With PBE+D3, we obtain for a (010)-oriented surface of Ge2N2O (space group Cmc21, no. 36) (11.6 Å thick film) (remark: doubtful: it includes the strain energy of another functional's geometry) an E_surf of 1.6 J/m2.
Calculations on a (100)-oriented surface of Fe3PtNi2 intermetallic (space group Cmmm, no. 65) (5.5 Å thick film) with DFT-PBE yield an E_surf of 2.2 J/m2.
With PET-OMat-S (machine-learned potential), we obtain for a (100)-oriented surface of NiFe intermetallic (space group Pmmn, no. 59) (6.3 Å thick film) an E_surf of 2.4 J/m2.
Calculations on the (001) surface of α-Sr2CrO4 (space group I4/mmm) (19.1 Å film) with DFT (r2SCAN) (remark: doubtful: it includes the strain energy of another functional's geometry) yield an E_surf of 0.7 J/m2.
Calculations on the (001) surface of MnP-type NiSi (space group Pnma) (13.8 Å film) with DFT-PBE (remark: doubtful: it includes the strain energy of another functional's geometry) yield an E_surf of 1.9 J/m2.
Calculations on a (10-10)-oriented surface of RuIr2NiAl4 intermetallic (space group R-3m, no. 166) (6.0 Å thick film) with SevenNet-0 (machine-learned potential) yield an E_surf of 2.2 J/m2.
Calculations on a (110)-oriented surface of TaNb3 intermetallic (space group Fm-3m, no. 225) (7.0 Å thick film) with PET-OMAD-S (machine-learned potential) yield an E_surf of 2.2 J/m2.
With DFT-PBEsol, we obtain for the (100) surface of WAs2 (space group C2/m) (4.0 Å film) (remark: doubtful: it includes the strain energy of another functional's geometry) an E_surf of 1.4 J/m2.
With DFT-PBEsol, we obtain for a (001)-oriented surface of C54 TiSi2 (6.4 Å thick film) an E_surf of 2.1 J/m2.
With revPBE, we obtain for the (010) surface of CdIn (space group Cmmm) (11.8 Å film) (remark: doubtful: it includes the strain energy of another functional's geometry) an E_surf of 0.3 J/m2.
Experimentally, Zn (P63/mmc) has a mean surface energy of 0.83 J/m² (at melting point). Calculations on the (10-10) surface of hcp Zn (space group P63/mmc) (9.0 Å film) with LDA (VWN) (remark: doubtful: it includes the strain energy of another functional's geometry) yield an E_surf of 1.0 J/m2.
With DFT (LDA), we obtain for a (100)-oriented surface of calcium tantalum oxide (CaTa2O6) (space group P42/mnm, no. 136) (9.8 Å thick film) (remark: doubtful: it includes the strain energy of another functional's geometry) an E_surf of 1.1 J/m2.
Calculations on the (010) surface of AlGa2As3 (space group Cmc21) (6.9 Å film) with DFT-PBEsol yield an E_surf of 0.6 J/m2.
With EAM (force field), we obtain for a (10-10)-oriented surface of MgAg intermetallic (space group R-3m, no. 166) (6.1 Å thick film) an E_surf of 0.7 J/m2.
With PET-OMat-S (machine-learned potential), we obtain for a (010)-oriented surface of scandium aluminum nitride (ScAlN2) (space group Pna21, no. 33) (13.7 Å thick film) an E_surf of 1.7 J/m2.
Calculations on a (11-20)-oriented surface of Sn2GeSeTe2 (space group P3m1, no. 156) (8.5 Å thick film) with DFT-PBEsol yield an E_surf of 0.3 J/m2.
With DFT-PBE, we obtain for a (10-10)-oriented surface of HfZr intermetallic (space group R-3m, no. 166) (4.6 Å thick film) an E_surf of 1.6 J/m2.
When Nb (Im-3m) is measured, the mean surface energy is 2.1 J/m² (high temperature, printed temperature unit doubtful). Calculations on a (111)-oriented surface of Nb (12.3 Å thick film) with ADP (force field) yield an E_surf of 2.1 J/m2.
Calculations on the (11-20) surface of Al3P2As (space group P3m1) (5.9 Å film) with DFT-PBEsol yield an E_surf of 1.0 J/m2.
Calculations on a (11-20)-oriented surface of copper gallium indium oxide (Cu2GaInO4) (space group P-3m1, no. 164) (7.8 Å thick film) with DFT-PBEsol yield an E_surf of 0.9 J/m2.
With DFT-PBE, we obtain for a (100)-oriented surface of indium gallium arsenide (In2GaAs3) (space group Imm2, no. 44) (8.4 Å thick film) (remark: doubtful: it includes the strain energy of another functional's geometry) an E_surf of 0.4 J/m2.
With DFT-PBE, we obtain for a (11-20)-oriented surface of titanium niobium nitride (TiNbN2) (space group P3m1, no. 156) (6.4 Å thick film) an E_surf of 1.3 J/m2.
With DFT-PBEsol, we obtain for a (100)-oriented surface of β-InGaO3 (19.1 Å thick film) an E_surf of 0.5 J/m2.
In the lab, SiO2 (amorphous) shows a mean surface energy of 0.26 J/m² (296 K, total surface energy (enthalpy), heat of solution). With MACE-MPA-0 (machine-learned potential), we obtain for the (110) surface of stishovite (SiO2) (space group P42/mnm) (14.8 Å film) an E_surf of 1.0 J/m2.
Calculations on a (11-20)-oriented surface of RbTiPBr2 (space group P-6m2, no. 187) (8.4 Å thick film) with PET-OMat-S (machine-learned potential) yield an E_surf of -0.1 J/m2.
With DFT-PBEsol, we obtain for a (001)-oriented surface of HfMoN2O2 (space group C2/m, no. 12) (13.0 Å thick film) an E_surf of 0.6 J/m2.
With PET-OMAD-S (machine-learned potential), we obtain for the (100) surface of Hf4AgIn (space group C2/m) (11.6 Å film) an E_surf of 2.4 J/m2.
With DFT-PBEsol, we obtain for a (100)-oriented surface of α-CdSO4 (space group Pmn21, no. 31) (13.0 Å thick film) an E_surf of 0.4 J/m2.
With DFT-PBEsol, we obtain for a (100)-oriented surface of Fe2Ni3 intermetallic (space group C2/m, no. 12) (3.6 Å thick film) (remark: doubtful: it includes the strain energy of another functional's geometry) an E_surf of 3.0 J/m2.
With DFT-PBEsol, we obtain for a (010)-oriented surface of tungsten niobium oxide (WNbO4) (space group Cmmm, no. 65) (10.6 Å thick film) an E_surf of 1.3 J/m2.
Calculations on a (100)-oriented surface of NbSiAs (space group P4/nmm, no. 129) (7.0 Å thick film) with MACE-MPA-0 (machine-learned potential) yield an E_surf of 1.9 J/m2.
Calculations on a (110)-oriented surface of CsCl-type NiAl (10.2 Å thick film) with DFT-PBEsol (remark: doubtful: it includes the strain energy of another functional's geometry) yield an E_surf of 1.9 J/m2.